First-principles data

Crystal & Space group & Functional & Result \\
\hline
hexagonal Ca7Pd3 & P63mc & r2SCAN & electrons per atom (filled shells, Pd 4d) 9.7; band centre from the Fermi level (filled shells, Pd 4d) -2.95 eV \\
monoclinic Mo2NCl8 & P2/c & r2SCAN+U+rVV10 & electrons per atom (filled shells, Mo 4d) 3.9; band centre from the valence band top (filled shells, Mo 4d) -3.80 eV; electrons per atom (filled shells, N 2p) 3.5; band centre from the valence band top (filled shells, N 2p) -3.34 eV; electrons per atom (filled shells, Cl 3p) 5.3; band centre from the valence band top (filled shells, Cl 3p) -2.33 eV \\
orthorhombic NiSbAs & Pmn21 & r2SCAN & electrons per atom (filled shells, As 4s) 1.8; band centre from the Fermi level (filled shells, As 4s) -11.17 eV; electrons per atom (filled shells, As 4p) 3.6; band centre from the Fermi level (filled shells, As 4p) -3.56 eV \\
kröhnkite-type Na2Mn(SO4)2·2H2O & - & r2SCAN+U & electrons per atom (filled shells, Mn 3d) 5.2; band centre from the valence band top (filled shells, Mn 3d) -1.97 eV; electrons per atom (filled shells, H 1s) 0.4; band centre from the valence band top (filled shells, H 1s) -8.16 eV; electrons per atom (filled shells, S 3p) 1.2; band centre from the valence band top (filled shells, S 3p) -7.05 eV \\
C7H3NO6U & P21/c & r2SCAN+rVV10 & electrons per atom (filled shells, O 2p) 4.5; band centre from the valence band top (filled shells, O 2p) -2.70 eV; electrons per atom (filled shells, N 2p) 3.5; band centre from the valence band top (filled shells, N 2p) -3.70 eV; electrons per atom (filled shells, H 1s) 0.7; band centre from the valence band top (filled shells, H 1s) -5.32 eV \\
rhombohedral CrFe4Co10Ge5 & R-3m & r2SCAN & electrons per atom (filled shells, Ge 4s) 1.4; band centre from the Fermi level (filled shells, Ge 4s) -10.41 eV; electrons per atom (filled shells, Ge 4p) 3.3; band centre from the Fermi level (filled shells, Ge 4p) -4.98 eV \\
Fe3Cm(BO3)4 & R32 & r2SCAN+U & electrons per atom (filled shells, B 2p) 1.0; band centre from the valence band top (filled shells, B 2p) -4.83 eV; electrons per atom (filled shells, O 2p) 5.0; band centre from the valence band top (filled shells, O 2p) -3.21 eV \\
Sc4In2CN & P-3m1 & r2SCAN & electrons per atom (filled shells, C 2p) 3.5; band centre from the Fermi level (filled shells, C 2p) -2.15 eV; electrons per atom (filled shells, N 2p) 4.2; band centre from the Fermi level (filled shells, N 2p) -4.08 eV \\
tetragonal Ce8Gd2O19 & P-4m2 & r2SCAN & electrons per atom (filled shells, Gd 4f) 7.1; band centre from the valence band top (filled shells, Gd 4f) -2.20 eV; electrons per atom (filled shells, O 2p) 4.7; band centre from the valence band top (filled shells, O 2p) -1.70 eV \\
tetragonal BaCoIrP2 & I-4m2 & r2SCAN & electrons per atom (filled shells, Ba 5p) 6.0; band centre from the Fermi level (filled shells, Ba 5p) -14.14 eV; electrons per atom (filled shells, Co 3d) 8.0; band centre from the Fermi level (filled shells, Co 3d) -2.28 eV; electrons per atom (filled shells, Ir 5d) 8.0; band centre from the Fermi level (filled shells, Ir 5d) -4.44 eV \\
Sc5GeSe5 & C2/m & r2SCAN & electrons per atom (filled shells, Se 4p) 4.8; band centre from the Fermi level (filled shells, Se 4p) -4.09 eV \\
hexagonal Y3Sc2Sb3 & P63/mcm & r2SCAN+rVV10 & electrons per atom (filled shells, Y 4d) 2.2; band centre from the Fermi level (filled shells, Y 4d) -1.97 eV; electrons per atom (filled shells, Sc 3d) 2.0; band centre from the Fermi level (filled shells, Sc 3d) -1.64 eV; electrons per atom (filled shells, Sb 5s) 1.5; band centre from the Fermi level (filled shells, Sb 5s) -10.05 eV \\